r2SCAN predicts that an O atom (bonded to 2 In and 2 Zn; 3.44 Å from the defect) at an O vacancy (charge +2; the missing O was bonded to 3 In and 1 Zn; nearest metals In at 2.2 Å, In at 2.4 Å, In at 2.8 Å, In at 3.3 Å and Zn at 3.5 Å) in low-density a-InGaZnO$_4$ (ρ = 5.53 g/cm³) (remark: such values missed their lab check; a learned potential made the glass; includes a lasting rearrangement of the glass; the sign means little, as η is near 1) has a ¹⁷O C_Q of -1.15 MHz and an electric field gradient asymmetry parameter of 0.93.